Calculated properties

BaSn6Bi2 in C2/m by r²SCAN+rVV10 -> states at the Fermi level per eV per atom of its element (Ba 5d) 0.21, states at the Fermi level per eV per atom of its element (Sn 5s) 0.065, states at the Fermi level per eV per atom of its element (Sn 5p) 0.25, states at the Fermi level per eV per atom of its element (Bi 6s) 0.020, states at the Fermi level per eV per atom of its element (Bi 6p) 0.21